Simulation summary

r2SCAN + T-matrix and Boltzmann transport predicts that a titanium atom occupying a silicon lattice site (Ti_Si) in 3C-silicon carbide (neutral, defect concentration 1 × 10²⁰ cm⁻³) (remark: this method missed its lab check; may not be converged in the phonon mesh) has a lattice thermal conductivity κ_L at 200 K of 435 W/(m·K), a lattice thermal conductivity κ_L at 400 K of 213 W/(m·K) and a lattice thermal conductivity κ_L at 600 K of 145 W/(m·K).

HSE06 (partly with r2SCAN force constants) + T-matrix and Boltzmann transport predicts that an interstitial iron atom (Fe_i) in monoclinic gallium oxide (q = +1, S = 3/2, n_def = 1×10²⁰ cm⁻³, without phonon–carrier scattering, orientational average) (remark: the same calculation in r2SCAN missed its lab check on dopants that give free carriers; the defect's scattering is probably a little low; leaves out scattering by the defect's spin or reorientation; rough, as an atom is too loosely held to be harmonic) has a lattice thermal conductivity κ_L at 200 K of 18.3 W/(m·K), a lattice thermal conductivity κ_L at 400 K of 9.50 W/(m·K) and a lattice thermal conductivity κ_L at 600 K of 6.58 W/(m·K).

PBEsol (partly with r2SCAN force constants) + T-matrix and Boltzmann transport predicts that an interstitial hydrogen atom (H_i) in corundum (alumina) (defect charge +1, conc. 1E20 cm-3, w/o free-carrier scattering, directional avg.) (remark: the same calculation in r2SCAN missed its lab check on dopants that give free carriers; the defect's scattering is probably a little low) has a lattice thermal conductivity κ_L at 200 K of 61.9 W/(m·K), a lattice thermal conductivity κ_L at 400 K of 23.7 W/(m·K) and a lattice thermal conductivity κ_L at 600 K of 15.3 W/(m·K).

PBEsol (partly with r2SCAN force constants) + T-matrix and Boltzmann transport predicts that a magnesium atom occupying a zinc lattice site (Mg_Zn) in indium gallium zinc oxide (ZnInGaO4) (space group R3m) (ordered structure, neutral defects, concentration 1 × 10²⁰ cm⁻³, directionally averaged) (remark: the same calculation in r2SCAN missed its lab check; the real, disordered material conducts heat much less well) has a lattice thermal conductivity κ_L at 200 K of 37.5 W/(m·K), a lattice thermal conductivity κ_L at 400 K of 15.5 W/(m·K) and a lattice thermal conductivity κ_L at 600 K of 9.73 W/(m·K).

HSE06 (partly with r2SCAN force constants) + T-matrix and Boltzmann transport predicts that H on N's site in beta-Si3N4 (space group P63/m) (2c (on the threefold axis) N site, neutral, H relaxed off the site, 1e20 defects/cm³, averaged over directions) (remark: the same calculation in r2SCAN missed its lab check; this method makes the pure crystal's conductivity far too high; rough, as an atom is too loosely held to be harmonic) has a lattice thermal conductivity κ_L at 200 K of 105 W/(m·K), a lattice thermal conductivity κ_L at 400 K of 64.5 W/(m·K) and a lattice thermal conductivity κ_L at 600 K of 47.6 W/(m·K).

r2SCAN + T-matrix and Boltzmann transport gives a silver atom occupying a gallium lattice site (Ag_Ga) in cubic gallium arsenide (q = -2, n_def = 1 × 10²⁰ cm⁻³, no scattering by free carriers) (remark: this method missed its lab check on dopants that give free carriers; the defect's scattering is probably a little low) a lattice thermal conductivity κ_L at 200 K of 33.7 W/(m·K), a lattice thermal conductivity κ_L at 400 K of 18.9 W/(m·K) and a lattice thermal conductivity κ_L at 600 K of 13.2 W/(m·K).

HSE06 (partly with r2SCAN force constants) + T-matrix and Boltzmann transport gives a fluorine atom occupying an arsenic lattice site (F_As) in cubic boron arsenide (1×10²⁰ defects per cm³ in the -1 charge state, 1 unpaired spin each, F displaced from the lattice site, without phonon-carrier scattering) (remark: the same calculation in r2SCAN missed its lab check on dopants that give free carriers; leaves out scattering by the defect's spin or reorientation) a lattice thermal conductivity κ_L at 200 K of 150 W/(m·K), a lattice thermal conductivity κ_L at 400 K of 91.4 W/(m·K) and a lattice thermal conductivity κ_L at 600 K of 73.3 W/(m·K).

HSE06 (partly with r2SCAN force constants) + T-matrix and Boltzmann transport gives an interstitial zinc atom (Zn_i) in zinc-blende boron nitride (q = +2, n_def = 1 × 10²⁰ cm⁻³, no scattering by free carriers) (remark: the same calculation in r2SCAN missed its lab check on dopants that give free carriers; the defect's scattering is probably a little low; from a small supercell, whose images affect the defect strongly) a lattice thermal conductivity κ_L at 200 K of 422 W/(m·K), a lattice thermal conductivity κ_L at 400 K of 238 W/(m·K) and a lattice thermal conductivity κ_L at 600 K of 209 W/(m·K).

r2SCAN + T-matrix and Boltzmann transport gives Co on Al's site in wurtzite AlN (space group P63mc) (charge -1, 3 unpaired electrons, no free-carrier scattering, 1e20 defects/cm³, averaged over directions) (remark: this method missed its lab check on dopants that give free carriers; the defect's scattering is probably a little low; leaves out scattering by the defect's spin or reorientation) a lattice thermal conductivity κ_L at 200 K of 261 W/(m·K), a lattice thermal conductivity κ_L at 400 K of 128 W/(m·K) and a lattice thermal conductivity κ_L at 600 K of 88.1 W/(m·K).

r2SCAN + T-matrix and Boltzmann transport gives Re on C's site in C (space group Fd-3m) (charge -1, no free-carrier scattering, 1e20 defects/cm³) (remark: this method missed its lab check on dopants that give free carriers) a lattice thermal conductivity κ_L at 200 K of 482 W/(m·K), a lattice thermal conductivity κ_L at 400 K of 424 W/(m·K) and a lattice thermal conductivity κ_L at 600 K of 390 W/(m·K).